Calculations on the (10-10) surface of hcp Pb [P63/mmc] (9.0 Å film) with LDA yield a DOS within ~0.2 eV of EF of 0.584 states/eV per atom. With r2SCAN+rVV10, we obtain for the (110) surface of TiNbSi4 [F222] (4.2 Å film) a DOS within ~0.2 eV of EF of 0.683 states/eV per atom. With r²SCAN, we obtain for the B27 titanium monosilicide(001) surface (d_slab = 9.9 Å) a DOS within ~0.2 eV of EF of 0.768 states/eV per atom. With LDA, we obtain for the CuIrNiRu(110) surface [Pmm2] (d_slab = 8.7 Å) a DOS within ~0.2 eV of EF of 1.162 states/eV per atom. With GGA-PBEsol, we obtain for the (001) surface of CoPdGe2 [P21] (9.7 Å film) a DOS within ~0.2 eV of EF of 0.481 states/eV per atom. With GGA-PBEsol, we obtain for the Mo3TaTi2(010) surface [Cmmm] (d_slab = 4.6 Å) a DOS within ~0.2 eV of EF of 1.418 states/eV per atom. Calculations on PbSe2Ta [P-6m2] with AM05 (remark: doubtful) yield a DOS within ~0.2 eV of EF of 0.350 states/eV per atom. With RPBE, we obtain for the (110) surface of TiNbRu2 [P4/mmm] (4.3 Å film) a DOS within ~0.2 eV of EF of 0.828 states/eV per atom.